crystal; case; method; remark; result
CoSi (111) on a Rb2PbCl6 (111) substrate; -; r2SCAN+rVV10; -; "d_min (film–substrate) 2.21 angstrom; interface dipole -0.81 eV"
SrTi0.25Hf0.75O3/CaZrO3 heterojunction on KTaO3(001); -; a dielectric-dependent hybrid with spin–orbit coupling; this method failed a lab check: barrier for electrons; conduction band offset (CaZrO3 relative to SrTi0.25Hf0.75O3) 1.100 eV
TiAl (110) on a SrNb4O6 (001) substrate; -; r2SCAN+rVV10; -; "work of separation per unit area 2.38 J/m2; d_min (film–substrate) 1.93 angstrom; work function of TiAl minus that of SrNb4O6 0.96 eV"
P-6m2 WC(10-10) on P-4m2 InGaP2(001) [zincblende (100)]; -; r2SCAN+rVV10 with HSE06 band edges; this method failed a lab check: a barrier's change between two metals on one substrate; "n-type SBH 1.08 eV; p-type SBH 0.70 eV"
Ti3Pd5 on InGaP2(001); -; r2SCAN with HSE06 band edges; this method failed its lab check; "n-type SBH 0.72 eV; p-type SBH 1.01 eV"
Zr3In on Ge(001); -; r2SCAN with HSE06 band edges; this method failed its lab check; "n-type SBH 0.32 eV; p-type SBH 0.33 eV"
TaSi2 on Si(001), with segregated Te; -; r2SCAN with HSE06 band edges; this method failed its lab check; "n-type SBH 0.41 eV; p-type SBH 0.71 eV"
tetragonal GeO2 (101) on a ZnTiO3 (0001) substrate; -; r2SCAN+rVV10; -; "work of separation per unit area 0.77 J/m2; d_min (film–substrate) 2.08 angstrom; interface dipole -0.63 eV"
Nb3Si electrode on Al2O3; -; r2SCAN with HSE06 band edges; "a learned potential made the glass; doubtful"; p-type SBH 4.395 eV
Ga0.8125Al0.1875N/GaN heterojunction on GaN(10−10); -; HSE06 with spin–orbit coupling; -; "conduction band offset (GaN relative to Ga0.8125Al0.1875N) -0.185 eV; calculated bandgap of Ga0.8125Al0.1875N 3.503 eV; calculated bandgap of GaN 3.222 eV"
Pt_Ti at the TiC(111)/4H-SiC(0001) interface; 3.05×10¹⁴ cm⁻²; DFT (r2SCAN); "the cell has a built-in field; a lone dopant may differ; an idealized interface; this method failed its lab check on Si and Ge"; "n-type Schottky barrier height 0.69 eV; barrier height for hole injection from the contact 1.91 eV"
vertical MoTeS/PdS2 heterostructure of monolayers; -; HSE06 with r2SCAN's spin-orbit shift; -; "calculated bandgap of PdS2 2.214 eV; calculated bandgap of MoTeS 1.490 eV"